Computed values

compound	space group	case	functional	remark	result
PdCuAuSn	Pmm2	ε_biax = -3.6% in the (100) plane	MACE-MPA-0 (machine-learned potential)	-	strain energy 19.30 meV atom⁻¹; mean in-plane stress σ_∥ (positive = tensile) -5.720 GPa
BaPbHfZrO6	Pmmm	+3% biaxial strain in the (001) plane	DFT (PBEsol)	-	strain energy 23.13 meV atom⁻¹; mean in-plane stress σ_∥ (positive = tensile) 8.427 GPa
AgCu2Ge	Pm	under uniaxial strain of -3% in the [010] direction	r2SCAN meta-GGA	doubtful	strain energy 2.918 meV atom⁻¹
Ge2SbGaTe5	P3m1	ε_biax = +2.4% in the (0001) plane	rev-vdW-DF2	-	strain energy 6.093 meV atom⁻¹; mean in-plane stress σ_∥ (positive = tensile) 1.420 GPa
Mg6ZnO7	R-3m	+2% uniaxial strain along [11-20], other dimensions held	rigid-ion Morse (force field)	-	strain energy 3.487 meV atom⁻¹; uniaxial normal stress (compression negative) 5.768 GPa
Na3CoO3	I-43m	under uniaxial strain of -0.75% in the [001] direction	SevenNet-l3i5 (machine-learned potential)	-	strain energy 0.138 meV atom⁻¹; uniaxial normal stress (compression negative) -0.374 GPa
γ-Li3AsO4	-	ε_biax = +1.5% in the (001) plane	DFT (PBE)	-	strain energy 1.656 meV atom⁻¹; mean in-plane stress σ_∥ (positive = tensile) 1.905 GPa
PbBr2	Cmce	(001) biaxial strain, ε_∥ = +3%, ε_⊥ = 0	rev-vdW-DF2	-	strain energy 6.804 meV atom⁻¹; mean in-plane stress σ_∥ (positive = tensile) 1.022 GPa
InPS4	I-4	ε_biax = +2% in the (001) plane	DFT (PBE)	-	strain energy 0.933 meV atom⁻¹; mean in-plane stress σ_∥ (positive = tensile) 0.324 GPa
ZnIn2S4	-	2D form, +1.5% uniaxial strain along the shortest lattice vector	DFT (PBE)	-	strain energy 0.953 meV atom⁻¹; in-plane uniaxial stress (+ tensile, − compressive) 1.132 N/m
PtNiAl2	Pmn21	-4.5% uniaxial strain along [010]	PET-MAD-S 1.6 (machine-learned potential)	-	strain energy 9.999 meV atom⁻¹; uniaxial normal stress (compression negative) -4.646 GPa
MoReS4	-	2D form, ε_biax = -2.4% in plane	MACE-MPA-0 (machine-learned potential)	-	strain energy 22.65 meV atom⁻¹; average in-plane stress (tensile positive) -5.168 N/m
HfGeSi4N8	Pm	ε_biax = +1.2% in the (001) plane	SevenNet-l3i5 (machine-learned potential)	-	strain energy 3.250 meV atom⁻¹; mean in-plane stress σ_∥ (positive = tensile) 3.605 GPa
Mn2CuAl	Pmmm	applied [010]–[100] shear of +0.75%	MACE-MPA-0 (machine-learned potential)	-	strain energy 0.264 meV atom⁻¹; shear component of the stress tensor 0.864 GPa
ordered Mg0.5Zn0.5Se	Cm	under uniaxial strain of -2.4% in the [001] direction	PET-OMat-S (machine-learned potential)	-	strain energy 2.542 meV atom⁻¹; uniaxial normal stress (compression negative) -1.310 GPa
B8 AlP	-	ε_biax = -0.5% in the (0001) plane	GFN1-xTB (tight binding)	-	strain energy 0.313 meV atom⁻¹; mean in-plane stress σ_∥ (positive = tensile) -0.624 GPa
InGaAlAs3	P3m1	ε_biax = -4.5% in the (0001) plane	DFT (PBE)	-	strain energy 47.27 meV atom⁻¹; mean in-plane stress σ_∥ (positive = tensile) -6.930 GPa
2H-CuGaO2	P63/mmc	+1.6% biaxial strain in the (0001) plane	MACE-MPA-0+D3(BJ) (machine-learned potential)	-	strain energy 4.189 meV atom⁻¹; mean in-plane stress σ_∥ (positive = tensile) 3.621 GPa
K2Te	Fm-3m	applied [001]–[110] shear of +4.5%	DFT-LDA	-	strain energy 1.898 meV atom⁻¹; shear component of the stress tensor 0.329 GPa
IrPt3Si4	Pm	(010) biaxial strain, ε_∥ = +2.4%, ε_⊥ = 0	PET-MAD-S 1.6 (machine-learned potential)	-	strain energy 20.81 meV atom⁻¹; mean in-plane stress σ_∥ (positive = tensile) 8.951 GPa
ScInGa2O6	R3	+1.5% biaxial strain in the (0001) plane	DFT (PBEsol)	-	strain energy 5.553 meV atom⁻¹; mean in-plane stress σ_∥ (positive = tensile) 5.649 GPa
GaAl4Sb5	R3m	-0.75% biaxial strain in the (0001) plane	PET-OMAD-S (machine-learned potential)	-	strain energy 1.078 meV atom⁻¹; mean in-plane stress σ_∥ (positive = tensile) -0.824 GPa
orthorhombic LaInO3	Pnma	ε_biax = -1% in the (001) plane	PET-MAD-S 1.6 (machine-learned potential)	-	strain energy 1.940 meV atom⁻¹; mean in-plane stress σ_∥ (positive = tensile) -2.233 GPa
LiCuS2	Pnnm	-3% biaxial strain in the (010) plane	vdW-DF2	-	strain energy 8.062 meV atom⁻¹; mean in-plane stress σ_∥ (positive = tensile) -2.409 GPa
SiO2	P6422	under uniaxial strain of +0.75% in the [1-100] direction	non-SCC DFTB (tight binding)	-	strain energy 0.284 meV atom⁻¹; uniaxial normal stress (compression negative) 0.938 GPa
tetragonal PbTiO3	-	uniaxially strained by +1.5% along [110], zero transverse strain	PET-OMat-S+D3(BJ) (machine-learned potential)	doubtful: it relaxed to a cell whose proportions differ from the given one's by over 8%	strain energy 2.338 meV atom⁻¹; uniaxial normal stress (compression negative) 3.729 GPa
ordered In0.25Ga0.75P0.25As0.75	Pmm2	under uniaxial strain of +1.5% in the [010] direction	PET-OMAD-S (machine-learned potential)	-	strain energy 1.440 meV atom⁻¹; uniaxial normal stress (compression negative) 1.304 GPa
2H-WSe2	P63/mmc	+3.6% biaxial strain in the (0001) plane	optB88-vdW	-	strain energy 34.44 meV atom⁻¹; mean in-plane stress σ_∥ (positive = tensile) 6.822 GPa
LaYO3	P-3m1	+1.6% biaxial strain in the (0001) plane	PET-OMAD-S (machine-learned potential)	-	strain energy 16.49 meV atom⁻¹; mean in-plane stress σ_∥ (positive = tensile) 2.591 GPa
CsRbSnI6	F-43m	under uniaxial strain of +2.25% in the [111] direction	DFT (PBEsol)	-	strain energy 1.140 meV atom⁻¹; uniaxial normal stress (compression negative) 0.383 GPa
RhCo2	P-6m2	under uniaxial strain of -2% in the [0001] direction	DFT (PBE)	doubtful	strain energy 5.675 meV atom⁻¹
h-BN	P63/mmc	-2.25% biaxial strain in the (0001) plane, other dimensions held	rev-vdW-DF2	-	strain energy 32.75 meV atom⁻¹; mean in-plane stress σ_∥ (positive = tensile) -27.18 GPa